Calculated properties

GFN1-xTB (tight binding) run on GeSi3 [No. 25], As_{Ge} center, 1 in 8 finished: calculated E_LUMO − E_HOMO = 0.000 eV
HSE06 run on KInCl3 [No. 146], Br_{Cl} center (site 2 of 2), 8.33% Br finished: lattice parameter along the a axis = 7.612 Å, unit-cell parameter c = 19.75 Å, avg. dopant–NN distance = 2.728 Å, lattice volume change on a per-atom basis = 1.179 %
HSE06 run on BeZn2Hg2Te5 [No. 1] finished: atomic volume = 29.7 Å³ per atom
PBEsol run on Ti2VMo5 [No. 139], Ta_{V} center, 1 in 4 finished: energy of substitution = -0.17 eV
r2SCAN run on SnGe [R3m] finished: electronic DOS in a window of about ±0.4 eV centered on the Fermi energy = 0.069 states/eV per atom
r2SCAN run on BaCaZn [P4/nmm] finished: lattice parameter along the a axis = 3.917 Å, unit-cell parameter c = 14.19 Å, crystal density = 3.703 g/cc, average nearest-neighbour interatomic distance = 3.285 Å, smallest interatomic separation = 3.182 Å
PBEsol run on Sc2Pd2Sn (0001) [No. 166], 9.8 Å film finished: electronic DOS in a window of about ±0.2 eV centered on the Fermi energy = 0.763 states/eV per atom
HSE06 run on PbZnTe2, neutral V_{Zn} center in a sheet, 36-atom cell (remark: doubtful) finished: total magnetic moment per cell = 2 μB